Calculated properties

formula; space group; system; theory; result; measured
alpha-gallium germanium telluride; -; (0001)-oriented surface; r²SCAN; surface energy 0.03 J/m2; -
PtCr2O8; P-3; (0001)-oriented surface, spin-unpolarized; r²SCAN+rVV10; surface energy 0.16 J/m2; -
Hf2ZrGeO8; I-42m; (001)-oriented surface; r²SCAN; surface energy 1.36 J/m2; -
Ba3Tl2O; Cmcm; -; r²SCAN+rVV10; "largest atomic moment 0.32 μB; magnetisation 0.00 T; size of the spin polarisation at Fermi level 0.00 %; lead of parallel spins over the best other order -19 meV per magnetic atom"; -
AgBiCl4; C2/c; -; r²SCAN; net magnetic moment 0.00 μB/atom; -
Ti2AlN MAX phase; -; -; r²SCAN; "density 4.34 g/cm³; energy above competing phases -30 meV/atom; cohesive energy 5.73 eV/atom; states at Fermi level 0.46 per eV per atom"; density = 4.25 g/cm³ (211 MAX phase)
SrLaFeSnO6; Pc; -; r²SCAN+U; volume 12.8 Å³/atom; -
Tb3Be2Ge4; C2/m; -; r²SCAN; volume 18.7 Å³/atom; -
chalcopyrite cadmium silicon arsenide; -; -; HSE06 with spin-orbit coupling where it matters, at 300 K; density-of-states mass of the holes in HSE06 0.29 mₑ; -
Cu2Al2Te3S; C2; -; an optimally tuned hybrid (PBE-based); "tuned share of exact exchange at short range 32.8 %; spread of the Wannier function that it's tuned on 3.11 Å²"; -
HoNiGe3; Cmmm; -; r²SCAN; volume 17.6 Å³/atom; -
WRu7; P-6m2; (0001)-oriented surface; the study of adsorption in the RPA (on RPBE's orbitals and structures); energy of CO on one atom less that at its best other site, in the RPA -0.09 eV; -